DFT results

Compound; System; Functional; Remark; Change in slab spin moment due to the molecular overlayer (ferromagnetic state) [μB per molecule]
pristine Co(0001); ordered monolayer of the thiol C2H6S (R-SH → RS* + ½ H2, R = ethyl), packing density 5.44 molecules/nm², 2 per supercell; BEEF-vdW on rev-vdW-DF2 geometries; "not checked against measurements; uncertain by about 0.2 μB"; -0.4